DFT results

We ran r2SCAN+D3(BJ)-ATM on Al3 Pd1 Ta1 Ti1 in Amm2, #38 and found that its volume is 15.5 Å³/atom.
When Mg4YSc3Ir2 in Amm2 (-1.5% biaxial strain in the (010) plane) is calculated with r2SCAN (remark: without LO-TO splitting), the top optical phonon is 268 cm-1.
When PtAg8 in I4/mmm is calculated with r2SCAN, the lowest optical phonon at the zone centre (negative if imaginary) is 89.22 cm⁻¹.
When Be1 K2 O2 in I4/mmm, #139 is calculated with PBE0, the calculated smallest direct gap is 4.950 eV.